Computed values

Crystal & Case & Functional & Remark & Result \\
\hline
low-cristobalite SiO$_2$(101) carrying 4.9 single silanol (≡Si–OH) sites per nm² & etch step (*O)3SiCl + H2O(g) → (*O)2SiCl(OH) + *OH (H2O breaking the Si-O back bond), 1.63 nm² cell & HSE06-D3(BJ)//r2SCAN+rVV10 with a CCSD(T) cluster correction & r2SCAN+rVV10 missed its lab check on barriers; a higher saddle may lie on the way & activation barrier (from the adsorbed state) 2.06 eV \\
otherwise clean Si(001)-(2×1) with rebonded SB step edges & reaction SiH2CH3* → SiH2* + CH3* (decomposition of an adsorbed fragment; the group's CH3 moves to a surface Si atom that is two bonds from its site, and its Si atom bonds to a surface Si atom that is bonded to its site) at two neighbouring rebonded atoms at a step's foot (Si-SiH2CH3 and Si-H), 4.73 nm² cell & rev-vdW-DF2//r2SCAN+rVV10 & r2SCAN+rVV10 missed its lab check on barriers; a bare dimer is flat rather than buckled in some state; its electronic state is in doubt; the steps were kept buckled, though a level form with spins is lower in some methods & activation barrier 1.05 eV; reverse barrier 1.74 eV \\